Simulation summary

Compound  Symmetry  Functional  DOS at the Fermi level [per eV per atom]
RhIrB  P21/m  DFT (r2SCAN)  0.57
Ba5Ca4  I4/mmm  DFT (r2SCAN)  1.10
monoclinic AuV<sub>2</sub>  C2/m  DFT (r2SCAN)  0.83
orthorhombic CrTiB<sub>4</sub>  Immm  DFT (r2SCAN)  0.19
orthorhombic AgCu<sub>2</sub>Sc<sub>6</sub>  Immm  DFT (r2SCAN)  1.00
Hf6In5Sb  Cmmm  DFT (r2SCAN)  0.51
LaNi2Rh  R-3m  DFT (r2SCAN)  0.70
NiAl  C2/m  DFT (r2SCAN)  0.36
Na4Zn2SnGe  Amm2  DFT (r2SCAN)  0.073
hexagonal SnGaTi<sub>4</sub>N<sub>2</sub>  P-6m2  DFT (r2SCAN)  0.49
orthorhombic Zn<sub>9</sub>Cu<sub>4</sub>La<sub>11</sub>  Cmmm  DFT (r2SCAN)  0.82
tetragonal Ga<sub>2</sub>Zr<sub>5</sub>Ge  I4/mcm  DFT (r2SCAN)  0.68
rhombohedral GaZnPtSr  R3m  DFT (r2SCAN)  0.39
monoclinic AgTe<sub>5</sub>  Cm  r²SCAN+rVV10  0.38
orthorhombic MgY<sub>8</sub>  Fmmm  DFT (r2SCAN)  0.91
SrPt  Pnma  DFT (r2SCAN)  0.077
orthorhombic BiY<sub>6</sub>S<sub>4</sub>  Cmcm  DFT (r2SCAN)  0.64
cubic GaZnRhSc  F-43m  DFT (r2SCAN)  0.33
PdPt4Zn5  P4/mmm  DFT (r2SCAN)  0.20
monoclinic PdCoBa<sub>2</sub>O<sub>6</sub>  C2/m  r²SCAN+U  0.42
Ti<sub>2</sub>GeC MAX phase  -  DFT (r2SCAN)  0.39
L21 InZrAu<sub>2</sub>  -  DFT (r2SCAN)  0.31
monoclinic PtPd<sub>4</sub>Ni  P2/m  DFT (r2SCAN)  1.09
orthorhombic Rh<sub>4</sub>NiV<sub>5</sub>  Pmmm  DFT (r2SCAN)  0.85